- gas-phase dissociative electron attachment e⁻ + Si(vinyl)Cl → SiCl + C2H3⁻: r²SCAN-D4//ωB97X-D3(BJ) (remark: not checked against measurements) 0 K thermochemical threshold energy 2.89 eV
- the gas-phase dissociative electron attachment e⁻ + SiF3(hfac) → SiF2(hfac)⁻ + F, hfac: hexafluoroacetylacetonato: PBE0-D3(BJ)//ωB97X-D3(BJ) (remark: not checked against measurements) 0 K thermochemical threshold energy 2.10 eV
- gas-phase dissociative ionization e⁻ + TiF4(thf) → TiF3(thf) + F⁺ + 2 e⁻, thf: tetrahydrofuran: B2GP-PLYP-D3(BJ)//ωB97X-D3(BJ) (remark: not checked against measurements) 0 K thermochemical threshold energy 22.73 eV
- the gas-phase dissociative ionization e⁻ + ScCl2(SH) → ScCl(SH)⁺ + Cl + 2 e⁻: B2GP-PLYP-D3(BJ)//ωB97X-D3(BJ) (remark: not checked against measurements) 0 K thermochemical threshold energy 12.11 eV